Simulation summary

According to RPBE ΔSCF on r2SCAN+rVV10 geometries, an As atom (in AsH; bonded to H, and to 3 Mo of the surface) of reacted AsH3 (split into AsH (on Mo) and 2 × H (on Mo)) on O-covered Mo(110) (0.50 ML, threefold sites, 2×1) (coverage 0.89 × 10¹⁴ cm⁻²) (remark: its lab check passed, but had no case like this; its calibration, in a metal, may not carry over; other products may be lower) has an As 3d5/2 core-level binding energy (CLBE, Fermi-level reference, aligned to one measured peak) of 40.45 eV. According to transition-state theory on optB88-vdW//r2SCAN+rVV10, aniline adsorbed on non-crystalline Si₃N₄ with areal densities of 4.3 F and 4.3 NH per square nanometre (supercell area 1.16 nm², p_gas = 10 Pa) (remark: not checked against measurements; one patch of a glass that a learned potential made; the slab has a lower form) has a log10(equilibrium coverage) of the molecularly adsorbed species at 250 °C, as a fraction of sites and with reactions neglected of -5.8. According to rev-vdW-DF2, a layer of CH₃C adsorbed on the scandium/silicon-terminated (010) facet of ScSi (indexed with c < a < b) (A = 1.16 nm²) (remark: not checked against measurements) has an E_form per adsorbate (mean, 0.9 nm⁻², reference states CH₄(g), H₂(g)) of 1.96 eV, an E_form per adsorbate (mean, 1.7 nm⁻², reference states CH₄(g), H₂(g)) of 1.86 eV, an E_form per adsorbate (mean, 2.6 nm⁻², reference states CH₄(g), H₂(g)) of 1.92 eV, an E_form per adsorbate (mean, 3.4 nm⁻², reference states CH₄(g), H₂(g)) of 1.90 eV, an E_form per adsorbate (mean, 4.3 nm⁻², reference states CH₄(g), H₂(g)) of 1.90 eV and an E_form per adsorbate (mean, 5.2 nm⁻², reference states CH₄(g), H₂(g)) of 1.92 eV. According to r2SCAN-D4/SMD//B3LYP-D4, the aqueous cleavage of the Ga-N bond of [Ga(OH)3-NH2]⁻ (a cluster model of GaN in an alkali) by HF with H3O⁺ (reactants plus 3 explicit H2O, preformed etchant complex conc. 1 M, incoming group attaches to the metal first) (remark: this method missed its lab check; the metal has fewer neighbors than in many solids, so may react far more easily than its film; the metal may hold too few waters; ωB97M-V's barriers on metals are below measured ones) has a Gibbs energy of activation at 25 °C taken as the largest increase from the reactants or any preceding minimum of 33.8 kJ/mol and a log10 of the pseudo-first-order Eyring rate constant per bond in s⁻¹ at 25 °C and 1 mol/L preassociated etchant of 6.9. At the transition-state theory on HSE06-D3(BJ)//r2SCAN+rVV10 level, the reaction SiHCl3 → SiHCl2* + Cl* (opening one of the surface's Si-Ge bonds) on Cl/Si₀.₅Ge₀.₅(100)-(2×1) (two Cl per dimer, one on each atom) (supercell area 1.22 nm², p_gas = 10 Pa) (remark: r2SCAN+rVV10 missed its lab check on sticking probabilities; a lower path may exist; one random arrangement of the alloy; the product can fall back, so it assumes a further step that takes 1 s; with estimated vibrations) shows a log10 of the net rate per site in s⁻¹ at 150 °C, ignoring competing reactions of -29.0, a log10 of the net rate per site in s⁻¹ at 250 °C, ignoring competing reactions of -25.0, a log10 of the net rate per site in s⁻¹ at 350 °C, ignoring competing reactions of -23.1 and a log10 of the net rate per site in s⁻¹ at 450 °C, ignoring competing reactions of -21.7. At the detailed balance with unit sticking on r2SCAN+rVV10//rev-vdW-DF2 level, HN(CH₃)₂ on tetragonal WSi₂(112) with Si termination (remark: the same calculation in rev-vdW-DF2 missed its lab check on binding energies) shows a log10 k_des (s⁻¹) at 200 °C of 0.8, a log10 k_des (s⁻¹) at 300 °C of 3.6 and a log10 k_des (s⁻¹) at 400 °C of 5.5. At the r2SCAN level, the 12 In atoms in amorphous In-Ga-Zn oxide (In:Ga:Zn = 1:4:1) (defect-free, quenched sample 1) (remark: such values missed their lab check, which had only other elements; a learned potential made the glass) shows a ¹¹⁵In C_Q magnitude averaged over all sites of 221 MHz, an average magnitude of C_Q(¹¹⁵In) for the 7 In atoms bonded to 5 O of 226 MHz and an average magnitude of C_Q(¹¹⁵In) for the 5 In atoms bonded to 6 O of 214 MHz. At the transition-state theory on r2SCAN-D4//PBE0-D3(BJ) level, the gas-phase reaction WO2F2 + SiH4 → WO2HF + SiH3F (remark: not checked against measurements) shows a log10 of the reaction frequency per molecule (s⁻¹) in 100 Pa of co-reactant at 200 °C of -4.4, a log10 of the reaction frequency per molecule (s⁻¹) in 100 Pa of co-reactant at 300 °C of -3.1 and a log10 of the reaction frequency per molecule (s⁻¹) in 100 Pa of co-reactant at 400 °C of -2.2. At the transition-state theory on HSE06-D3(BJ)//r2SCAN+rVV10 level, 3-hexyne adsorbed on amorphous Al2O3 with 7.2 OH per nm² (1.11 nm² cell) (remark: not checked against measurements; includes a surface proton's move; one patch of a glass that a learned potential made; the slab has a lower form) shows an Arrhenius activation energy for molecular desorption (250 °C) of 0.75 eV, a log10(k_des/s⁻¹) for molecular desorption at 150 °C of 7.9, a log10(k_des/s⁻¹) for molecular desorption at 250 °C of 9.6, a log10(k_des/s⁻¹) for molecular desorption at 350 °C of 10.8 and a log10(k_des/s⁻¹) for molecular desorption at 450 °C of 11.6. At the PBEsol level, S at the coincidence-site interface formed by joining Mo(110) to Ru(0001) (solute coverage 1 atom per 1.05 nm², 15:16 coincidence cell, 24.7° rotation, Ru strained 3% and 0.9%) (remark: the same calculation in r2SCAN missed its lab check; an idealized interface, with no sites tried inside the Ru) shows a Rice-Wang embrittlement energy per solute atom, signed negative for embrittlers and positive for cohesion enhancers, solute ending up on the Mo fracture surface of -2.82 eV. At the r2SCAN level, a Ga atom (bonded to 5 O; 3.24 Å from the defect) at interstitial H (charge -1; as H on metal; nearest metals In at 1.7 Å, Ga at 2.3 Å, In at 3.0 Å, Ga at 3.2 Å and Ga at 3.2 Å) in amorphous In-Ga-O with In:Ga = 3:1 (remark: such values missed their lab check; a learned potential made the glass; the structure isn't a minimum in HSE06; usually not the lowest form at this charge; includes a lasting rearrangement of the glass; the sign means little, as η is near 1) shows a C_Q(⁷¹Ga) of 14.6 MHz and an EFG asymmetry parameter η of 0.97. According to r2SCAN, vacancy-mediated Ag diffusion in CoSi₂ in Fm3̄m, #225 (substitutional on the Si site, paired with V_Si) (remark: this method missed its lab check; a structure wasn't relaxed in its final electronic state; an upper bound) has an activation energy of diffusion at a fixed vacancy concentration of 0.82 eV.